Computed values

According to PBEsol on HSE06 geometries, B on N's site next to N on B's site in h-BN in P63/mmc (at the measured lattice, charge -1, spin 1/2, about C1 symmetry, nucleus: B with 2 N at 1.44 to 1.49 Å and 1 B at 1.60 Å, with the most spin) (remark: this charge is never the stable one) has an isotropic hyperfine parameter a for ¹¹B of 0.65 MHz, a ¹¹B anisotropic hyperfine constant b (A∥ = a + 2b) of 15.9 MHz, a ¹¹B nuclear quadrupole coupling eQV_zz/h of 2.84 MHz and a N↑ − N↓ in the atom's Voronoi cell of 0.240 electrons.